DFT results

When an interstitial H defect in the near-interface region of an amorphous HfO2/monolayer WS2 stack (0.4 Å on the monolayer WS2 side of interface 1, bonded to 1 oxygen at charge +1 but to 1 hafnium at charge -1) is calculated with HISS (remark: one site in one model; shallow levels aren't counted), the energetically favored charge state across the whole bandgap of monolayer (ML) WS2 is 1 e.